DFT results

a-Ga-Zn-O (cation ratio Ga:Zn = 2:1), O atom (bonded to 2 Ga and 2 Zn; 2.91 Å from the defect) (the lower in coupling of 2 such) at an O vacancy holding one H (charge +1; as H on metal; the missing O was bonded to 3 Ga; nearest metals Ga at 1.6 Å, Ga at 2.7 Å, Ga at 3.2 Å, Ga at 3.4 Å and Zn at 3.4 Å) / HSE06 on r2SCAN geometries (remark: such values missed their lab check; a learned potential made the glass) / ¹⁷O quadrupole coupling constant (C_Q): -4.11 MHz